compound & symmetry & method & result & observed \\
\hline
dipotassium magnesium dicarbonate & R3̄m, no. 166 & r²SCAN & crystallographic density Dx 2.81 g/cm^3; energy above the convex hull of competing phases -12 meV per atom; cohesive energy (E_coh) 5.30 eV atom⁻¹ & density 2.671 g/cm³ (single crystal) \\
Ti₂Ru₃Sb₂ (titanium ruthenium antimonide) & R3m, no. 160 & r²SCAN & crystallographic density Dx 9.08 g/cm^3; energy above the convex hull of competing phases -43 meV per atom; cohesive energy (E_coh) 5.41 eV atom⁻¹ & - \\
chromium diphosphide & Cmc2₁, no. 36 & r²SCAN & crystallographic density Dx 4.93 g/cm^3; energy above the convex hull of competing phases 96 meV per atom; cohesive energy (E_coh) 3.75 eV atom⁻¹; Fermi-level density of states 0.07 per eV per atom & - \\
In2Sb & I4/mmm & LDA & crystallographic density Dx 7.36 g/cm^3; Fermi-level density of states 0.38 per eV per atom & - \\
Zr2Be & I4/mcm & r²SCAN & crystallographic density Dx 5.88 g/cm^3; energy above the convex hull of competing phases 23 meV per atom; cohesive energy (E_coh) 5.14 eV atom⁻¹; Fermi-level density of states 0.78 per eV per atom & - \\
NaCu₃Te₂ (sodium copper telluride) & C2/m, no. 12 & r²SCAN & crystallographic density Dx 5.98 g/cm^3; energy above the convex hull of competing phases 36 meV per atom; cohesive energy (E_coh) 3.20 eV atom⁻¹ & - \\
GeS2 & P42/nmc & r²SCAN+rVV10 & crystallographic density Dx 3.42 g/cm^3; energy above the convex hull of competing phases 26 meV per atom; cohesive energy (E_coh) 3.78 eV atom⁻¹ & GeS2 (orthorhombic, Fdd2): density 3.01 g/cm³ (298 K); GeS2 (phase not stated): cohesive energy 3.63 eV per atom (heats of formation) \\
YTe & P63/mmc & PBE & crystallographic density Dx 6.06 g/cm^3; energy above the convex hull of competing phases 16 meV per atom; cohesive energy (E_coh) 4.64 eV atom⁻¹; Fermi-level density of states 0.76 per eV per atom & - \\
AgI₂ (silver iodide) & C2/m, no. 12 & r²SCAN+rVV10 & crystallographic density Dx 5.52 g/cm^3; cohesive energy (E_coh) 2.17 eV atom⁻¹ & - \\
CF₄N₂Sr₃ & Cmmm, no. 65 & r²SCAN & crystallographic density Dx 3.85 g/cm^3; cohesive energy (E_coh) 5.46 eV atom⁻¹ & - \\
Ba₂ZrTiO₆ (barium zirconium titanium oxide) & Fm3̄m, no. 225 & r²SCAN & crystallographic density Dx 6.16 g/cm^3; cohesive energy (E_coh) 6.65 eV atom⁻¹ & - \\
Ba4Sb3Te5F7 & P3m1 & r²SCAN+rVV10 & crystallographic density Dx 5.67 g/cm^3; energy above the convex hull of competing phases 32 meV per atom; cohesive energy (E_coh) 4.36 eV atom⁻¹ & - \\
Sr₆HgRe₁₂O₄₈ (strontium mercury rhenium oxide) & P422, no. 89 & r²SCAN & crystallographic density Dx 4.66 g/cm^3; energy above the convex hull of competing phases 3 meV per atom; cohesive energy (E_coh) 5.72 eV atom⁻¹ & - \\
C14 Laves phase BaNa₂ & P6₃/mmc, no. 194 & r²SCAN & crystallographic density Dx 2.15 g/cm^3; energy above the convex hull of competing phases -4 meV per atom; cohesive energy (E_coh) 1.42 eV atom⁻¹; Fermi-level density of states 0.70 per eV per atom & - \\
Tl6O2Se & P31m & r²SCAN+rVV10 & crystallographic density Dx 9.64 g/cm^3; energy above the convex hull of competing phases 38 meV per atom; cohesive energy (E_coh) 3.06 eV atom⁻¹ & - \\
beryllium silicon nitride & Pmc2₁, no. 26 & r²SCAN & crystallographic density Dx 3.26 g/cm^3; energy above the convex hull of competing phases -139 meV per atom; cohesive energy (E_coh) 5.91 eV atom⁻¹ & BeSiN2 (wurtzite, P63mc): density 3.12 g/cm³ (pycnometric) \\
CuP₄Si₃ & I4̄2m, no. 121 & r²SCAN & crystallographic density Dx 3.15 g/cm^3; energy above the convex hull of competing phases 78 meV per atom; cohesive energy (E_coh) 4.11 eV atom⁻¹; Fermi-level density of states 0.34 per eV per atom & - \\
SrSnSe₂ (strontium tin selenide) & Pm, no. 6 & r²SCAN+rVV10 & crystallographic density Dx 5.44 g/cm^3; cohesive energy (E_coh) 4.12 eV atom⁻¹ & - \\
LiCu₂S₂ (lithium copper sulfide) & P4̄m2, no. 115 & r²SCAN & crystallographic density Dx 3.89 g/cm^3; energy above the convex hull of competing phases 41 meV per atom; Fermi-level density of states 0.57 per eV per atom & - \\
BO₃Tl & R3̄c, no. 167 & r²SCAN & crystallographic density Dx 7.58 g/cm^3; energy above the convex hull of competing phases -33 meV per atom; cohesive energy (E_coh) 5.06 eV atom⁻¹ & - \\
NaOSbSr₂ & Pmma, no. 51 & r²SCAN & crystallographic density Dx 4.47 g/cm^3; energy above the convex hull of competing phases 28 meV per atom; cohesive energy (E_coh) 3.79 eV atom⁻¹ & - \\
BeInGaF₄ (beryllium indium gallium fluoride) & Pnma, no. 62 & r²SCAN & crystallographic density Dx 3.88 g/cm^3; energy above the convex hull of competing phases 117 meV per atom; cohesive energy (E_coh) 4.28 eV atom⁻¹ & - \\
TiNi3-type ThPd3 & P63/mmc & r²SCAN & crystallographic density Dx 12.35 g/cm^3; energy above the convex hull of competing phases -100 meV per atom; cohesive energy (E_coh) 5.50 eV atom⁻¹; Fermi-level density of states 0.22 per eV per atom & - \\
GaF3 & R-3c & r²SCAN & crystallographic density Dx 4.53 g/cm^3; energy above the convex hull of competing phases -1016 meV per atom & density 4.47 g/cm³ (298 K) \\